* amorphous InGaZnO4 of low density (4.75 g/cm³), O atom (bonded to 1 In and 2 Ga; 2.17 Å from the defect) at interstitial H (charge -1; as a hydroxyl; nearest metals In at 2.7 Å, In at 2.8 Å, In at 2.8 Å, Ga at 2.8 Å and Ga at 2.9 Å): HSE06 on r²SCAN geometries (remark: such values missed their lab check; a learned potential made the glass; it may ionize in a larger cell; metals trap two of the electrons, and in HSE06 such forms are almost never as stable as charge +1; includes a lasting rearrangement of the glass) ¹⁷O NMR quadrupolar coupling parameter C_Q 5.74 MHz